According to DFT (r2SCAN), the 197Au nuclear gamma resonance (NGR) spectrum of SrAu₂P (space group No. 119) has a Mössbauer quadrupole splitting of gold of 5.12 mm/s, an Au-site Vzz of 45.9 ×10²¹ V/m² and a quadrupole asymmetry parameter for gold of 0.56. At the DFT (r2SCAN) level, the 197Au nuclear gamma resonance (NGR) spectrum of ZrPd₂Au (space group No. 59) shows a Mössbauer quadrupole splitting of gold of 2.77 mm/s, an Au-site Vzz of 25.6 ×10²¹ V/m² and a quadrupole asymmetry parameter for gold of 0.34. At the DFT (r2SCAN) level, the 193Ir nuclear gamma resonance (NGR) spectrum of Co₃Ir (space group No. 62) shows a Mössbauer quadrupole splitting of iridium of -0.22 mm/s, an Ir-site Vzz of -1.41 ×10²¹ V/m² and a quadrupole asymmetry parameter for iridium of 0.42. At the DFT (r2SCAN) level, the 193Ir nuclear gamma resonance (NGR) spectrum of La₂Ir₃Ge (space group No. 166) shows a Mössbauer quadrupole splitting of iridium of 3.14 mm/s, an Ir-site Vzz of 18.9 ×10²¹ V/m² and a quadrupole asymmetry parameter for iridium of 0.71. According to DFT (r2SCAN), the 197Au nuclear gamma resonance (NGR) spectrum of Mg₂Au₂In (space group No. 127) has a Mössbauer quadrupole splitting of gold of -1.20 mm/s, an Au-site Vzz of -10.2 ×10²¹ V/m² and a quadrupole asymmetry parameter for gold of 0.82. At the DFT (r2SCAN) level, the 193Ir nuclear gamma resonance (NGR) spectrum of Mg₁₃Ir (space group No. 12) shows a Mössbauer quadrupole splitting of iridium of 0.55 mm/s, an Ir-site Vzz of 3.32 ×10²¹ V/m² and a quadrupole asymmetry parameter for iridium of 0.68. At the DFT (r2SCAN) level, the 193Ir Mössbauer spectrum of Ni3Rh3Ir2 (space group C2/m) shows a Mössbauer quadrupole splitting of iridium of 0.94 mm/s, an Ir-site Vzz of 5.32 ×10²¹ V/m² and a quadrupole asymmetry parameter for iridium of 0.99. At the DFT (r2SCAN) level, the 197Au nuclear gamma resonance (NGR) spectrum of Nb₄AuIn (space group No. 65) shows a Mössbauer quadrupole splitting of gold of 2.95 mm/s, an Au-site Vzz of 25.1 ×10²¹ V/m² and a quadrupole asymmetry parameter for gold of 0.82. At the DFT (r2SCAN) level, the 193Ir Mössbauer spectrum of Mg2Ir6B (space group Fm-3m) shows a Mössbauer quadrupole splitting of iridium of -2.86 mm/s, an Ir-site Vzz of -18.6 ×10²¹ V/m² and a quadrupole asymmetry parameter for iridium of 0.00. At the r2SCAN+rVV10 level, the 197Au nuclear gamma resonance (NGR) spectrum of CaAuBi₂ (space group No. 139) shows a Mössbauer quadrupole splitting of gold of -0.24 mm/s, an Au-site Vzz of -2.30 ×10²¹ V/m² and a quadrupole asymmetry parameter for gold of 0.00. According to DFT (r2SCAN), the 197Au nuclear gamma resonance (NGR) spectrum of Pt₉AuGa₂ (space group No. 123) has a Mössbauer quadrupole splitting of gold of 0.22 mm/s, an Au-site Vzz of 2.03 ×10²¹ V/m² and a quadrupole asymmetry parameter for gold of 0.00. At the DFT (r2SCAN) level, the 197Au nuclear gamma resonance (NGR) spectrum of TiRhAu (space group No. 44) shows a Mössbauer quadrupole splitting of gold of -2.29 mm/s, an Au-site Vzz of -21.2 ×10²¹ V/m² and a quadrupole asymmetry parameter for gold of 0.34.